compound	system	method	remark	base-10 logarithm of the equilibrium fractional coverage of the intact adsorbate at 400 °C, without reactions
amorphous TiO2 with 4.1 OH per nm²	MoCl5 adsorbed on a full inhibitor layer of butanethiol (bound by BuSH + OH* → C4H9S* + H2O; 2.7 per nm²), less one molecule per cell,, 1.46 nm² cell, gas at 10 Pa	transition-state theory on HSE06-D3(BJ)//r2SCAN+rVV10	not checked against measurements; one patch of a glass that a learned potential made; with estimated vibrations	-0.6